MgZn6S6Se (space group R3m), +2% biaxial strain parallel to (0001), zero out-of-plane strain / r²SCAN / average nearest-neighbor distance ⟨d_NN⟩ 2.369 Å / shortest center-to-vertex distance in the S coordination polyhedron 2.347 Å / maximum first-shell S–neighbour separation r_max 2.471 Å
Fe3CoPt4Ni4 (space group Pmm2), sheared by +3.6% between the [001] and [100] axes / PBEsol / average nearest-neighbor distance ⟨d_NN⟩ 2.526 Å / shortest center-to-vertex distance in the Pt coordination polyhedron 2.511 Å / maximum first-shell Pt–neighbour separation r_max 2.698 Å
NiCu6Zn (space group P4/mmm), +1.5% biaxial strain parallel to (001), zero out-of-plane strain / r²SCAN / average nearest-neighbor distance ⟨d_NN⟩ 2.542 Å / shortest center-to-vertex distance in the Ni coordination polyhedron 2.530 Å / maximum first-shell Ni–neighbour separation r_max 2.581 Å
YCo2B2 (space group Fddd), in the unit cell of YIr2B2 / r²SCAN / average nearest-neighbor distance ⟨d_NN⟩ 2.274 Å / mean Co-site bond distance (CN = 4) 2.099 Å
Fe4Co2SiGe (space group P-4m2), sheared by +2.25% between the [001] and [100] axes / r²SCAN / average nearest-neighbor distance ⟨d_NN⟩ 2.402 Å / shortest center-to-vertex distance in the Fe coordination polyhedron 2.396 Å / maximum first-shell Fe–neighbour separation r_max 2.874 Å
HfSi2O6 (space group C2), in the unit cell of TiSi2O6 / r²SCAN / average nearest-neighbor distance ⟨d_NN⟩ 1.650 Å / mean Hf-site bond distance (CN = 4) 1.930 Å
In3AlN3Sb (space group Pm), on the lattice of Ga3AlN3Sb / r²SCAN / average nearest-neighbor distance ⟨d_NN⟩ 1.980 Å / average first-shell bond length around the In site 2.120 Å
W4Se5Te3 (space group P3m1), +2% biaxial strain parallel to (0001), zero out-of-plane strain / r²SCAN+D3(BJ) / average nearest-neighbor distance ⟨d_NN⟩ 2.598 Å / shortest center-to-vertex distance in the W coordination polyhedron 2.554 Å / maximum first-shell W–neighbour separation r_max 2.717 Å
In2Pt (space group I4/mcm), in the unit cell of In2Cu / r²SCAN / average nearest-neighbor distance ⟨d_NN⟩ 2.783 Å / mean Pt-site bond distance (CN = 10) 2.802 Å
Ba3LaTa4Ir4 (space group I4mm), on the lattice of Ba3SrTa4Ir4 / r²SCAN / average nearest-neighbor distance ⟨d_NN⟩ 2.890 Å / mean La-site bond distance (CN = 14) 3.697 Å
YbCo2Ga2 (space group I4/mmm), -3% biaxial strain in the (001) plane / r²SCAN / average nearest-neighbor distance ⟨d_NN⟩ 2.461 Å / shortest center-to-vertex distance in the Co coordination polyhedron 2.315 Å / maximum first-shell Co–neighbour separation r_max 2.315 Å
Sc3CoCu2 (space group P4/mmm), on the lattice of Sc3CoAu2 / PBEsol / average nearest-neighbor distance ⟨d_NN⟩ 2.807 Å / mean Cu-site bond distance (CN = 14) 3.047 Å
IrPtRh4Ni2Al8 (space group Imm2), uniaxially strained by -4.5% along [001], zero transverse strain / r²SCAN / average nearest-neighbor distance ⟨d_NN⟩ 2.484 Å / shortest center-to-vertex distance in the Ir coordination polyhedron 2.467 Å / maximum first-shell Ir–neighbour separation r_max 2.927 Å
Ti7Sn (space group I4/mmm), on the lattice of V7Sn / PBEsol / average nearest-neighbor distance ⟨d_NN⟩ 2.496 Å / average first-shell bond length around the Ti site 2.729 Å
Zn2GaAl3O8 (space group Cm), on the lattice of Zn2InAl3O8 / r²SCAN / average nearest-neighbor distance ⟨d_NN⟩ 1.924 Å / mean Ga-site bond distance (CN = 6) 2.082 Å
BaAlBr6 (space group Fm-3m), in the unit cell of CaAlBr6 / r²SCAN / average nearest-neighbor distance ⟨d_NN⟩ 2.459 Å / mean Ba-site bond distance (CN = 6) 2.948 Å
Co5Mn2 (space group C2/m), in the unit cell of Co5Pd2 / PBEsol / average nearest-neighbor distance ⟨d_NN⟩ 2.502 Å / mean Mn-site bond distance (CN = 12) 2.564 Å
HfZr3O8 (space group C222), in the unit cell of HfTi3O8 / r²SCAN / average nearest-neighbor distance ⟨d_NN⟩ 1.954 Å / mean Zr-site bond distance (CN = 6) 1.995 Å
AgPd5AlGa (space group I4mm), in the unit cell of MgPd5AlGa / r²SCAN / average nearest-neighbor distance ⟨d_NN⟩ 2.636 Å / mean Ag-site bond distance (CN = 12) 2.860 Å
Co5Pd2 (space group C2/m), in the unit cell of Co5Ni2 / PBEsol / average nearest-neighbor distance ⟨d_NN⟩ 2.414 Å / mean Pd-site bond distance (CN = 12) 2.455 Å
Ag2GeS3 (space group Cmc2_1), +2.4% biaxial strain parallel to (100), zero out-of-plane strain / HSE06 / average nearest-neighbor distance ⟨d_NN⟩ 2.335 Å / shortest center-to-vertex distance in the Ge coordination polyhedron 2.183 Å / maximum first-shell Ge–neighbour separation r_max 2.380 Å
HfZrCr6N8 (space group Fmmm), in the unit cell of HfZrTi6N8 / r²SCAN / average nearest-neighbor distance ⟨d_NN⟩ 2.128 Å / mean Cr-site bond distance (CN = 6) 2.155 Å
Au3In (space group Pmmn), +1.5% shear strain between [010] and [100] / r²SCAN / average nearest-neighbor distance ⟨d_NN⟩ 2.901 Å / shortest center-to-vertex distance in the In coordination polyhedron 2.895 Å / maximum first-shell In–neighbour separation r_max 3.037 Å
Pb2CdSnSe2S2 (space group Pm) / r²SCAN (remark: doubtful: the cell may not be fully relaxed) / average nearest-neighbor distance ⟨d_NN⟩ 2.872 Å / shortest center-to-vertex distance in the Pb coordination polyhedron 2.908 Å / maximum first-shell Pb–neighbour separation r_max 3.165 Å
Hg5ZnSe5Te (space group Pmm2), in the unit cell of Cd5ZnSe5Te / r²SCAN / average nearest-neighbor distance ⟨d_NN⟩ 2.631 Å / mean Hg-site bond distance (CN = 4) 2.676 Å
CoAlF6 (space group R-3), in the unit cell of IrAlF6 / r²SCAN / average nearest-neighbor distance ⟨d_NN⟩ 1.823 Å / mean Co-site bond distance (CN = 6) 1.914 Å
Pd8Ga2Bi (space group C2/m), in the unit cell of Pd8Si2Bi / r²SCAN / average nearest-neighbor distance ⟨d_NN⟩ 2.534 Å / mean Ga-site bond distance (CN = 9) 2.550 Å
SnSi5N8 (space group Pm), sheared by +4.5% between the [010] and [001] axes / HSE06 / average nearest-neighbor distance ⟨d_NN⟩ 1.744 Å / shortest center-to-vertex distance in the Sn coordination polyhedron 1.925 Å / maximum first-shell Sn–neighbour separation r_max 1.995 Å
TiGe2O6 (space group P-31m), in the unit cell of ZrGe2O6 / r²SCAN / average nearest-neighbor distance ⟨d_NN⟩ 1.943 Å / mean Ti-site bond distance (CN = 6) 2.064 Å
FePtGa2 (space group P4/mmm), in the unit cell of FeNiGa2 / PBEsol / average nearest-neighbor distance ⟨d_NN⟩ 2.474 Å / mean Pt-site bond distance (CN = 8) 2.474 Å
ZrNbMn2Ge2 (space group P4mm), in the unit cell of ZrNbV2Ge2 / r²SCAN / average nearest-neighbor distance ⟨d_NN⟩ 2.596 Å / mean Mn-site bond distance (CN = 8) 2.559 Å
BaTeF6 (space group C2) / PBEsol (remark: doubtful) / average nearest-neighbor distance ⟨d_NN⟩ 2.124 Å